DFT results

Formula	System	Method	Remark	²⁷Al principal hyperfine constant A_ii (smallest in magnitude) [MHz]	Aluminum-27 A-tensor principal value ranked second by magnitude [MHz]	Largest-magnitude principal component of A(²⁷Al) [MHz]
AlN	Hf_Al-Be_Al, charge -1, spin 1/2, about C1 symmetry, nucleus: Al with 4 N at 1.87 to 1.92 Å, 2.97 Å from the atom with the most spin	HSE06	the isotropic part lacks core polarization	-2.45	-2.55	15.5
theta-Al2O3	V_Al-N_O, charge -3, spin 1/2, on the Al site with 4 O at a mean 1.77 Å and the O site with 3 Al at a mean 1.83 Å, about Cs symmetry, nucleus: Al with 4 O at 1.75 to 1.78 Å, 4.25 Å from the atom with the most spin	HSE06	the isotropic part lacks core polarization	5.17	5.26	7.42